DFT results

unimolecular rate theory on PBE0-D3(BJ) predicts that gaseous Al(N(CH3)2)2(CH3) (10 Pa in 100 Pa of N2) (remark: the same calculation in ωB97M-V missed its lab check on main-group rates) has a log10(k_tot/s⁻¹) for one-step unimolecular decomposition at 300 °C of -2.2 and a log10(k_tot/s⁻¹) for one-step unimolecular decomposition at 400 °C of 0.1.